Simulation summary

When a (110) film of Ba2AuP (about 8 Å thick (on the ordered crystal's own axes), with As for the outermost P) is calculated with HISS, the E_vac − E_VBM is 3.2 eV.
When a (11-20)-oriented surface of HgZnSeTe (No. 156) (4.3 Å film) is calculated with HSE06, the E_vac − E_VBM is 6.1 eV.
When the (11-20) surface of Mg2Cd3STe4 (R3m) (6.7 Å film) is calculated with TM, the E_vac − E_VBM is 5.5 eV.
We ran vdW-DF-C09 on the neutral V_Sn defect in a sheet of Sn2HfF8 (33-atom cell) and found that its E_vac − E_VBM is 7.3 eV.
When a (11-20)-oriented surface of LaPdP (No. 194) (4.2 Å film) is calculated with r2SCAN, the E_vac − E_VBM is 3.7 eV.
We ran HSE06+D3 on an atomically thin sheet of Zr3TiSe8 (No. 166) (2 layers) and found that its E_vac − E_VBM is 6.0 eV.
When the (010) surface of SrSnS2 (P21/m) (8.3 Å film) is calculated with PBEsol+D3(BJ), the E_vac − E_VBM is 4.2 eV.
When the (001) surface of GeSiO4 (P-421m) (11.2 Å film) is calculated with LDA, the E_vac − E_VBM is 6.6 eV.
We ran HSE06 on the (110) surface of Cs2AgRhF6 (Fm-3m) (6.2 Å film) and found that its E_vac − E_VBM is 6.3 eV.
When the (100) surface of GaMoO4F (P4/nmm) (10.2 Å film) is calculated with PBEsol, the E_vac − E_VBM is 7.9 eV.
When the (010) surface of Cu2CdGeS3Se (Cm) (7.8 Å film) is calculated with LDA, the E_vac − E_VBM is 5.7 eV.
When a (010)-oriented surface of MgZn4Se4Te (No. 8) (8.2 Å film) is calculated with HSE06, the E_vac − E_VBM is 6.3 eV.
We ran rVV10 on an atomically thin sheet of CdSbO2F (No. 11) (2 layers) and found that its E_vac − E_VBM is 6.5 eV.
We ran LDA on an atomically thin sheet of YHBrI (remark: doubtful) and found that its E_vac − E_VBM is 6.3 eV.
When a (11-20)-oriented surface of AgAuAl2O4 (No. 187) (4.3 Å film) is calculated with HSE06, the E_vac − E_VBM is 5.0 eV.
When an atomically thin sheet of Sn3TeSe8 (No. 166) (2 layers) is calculated with LDA, the E_vac − E_VBM is 5.8 eV.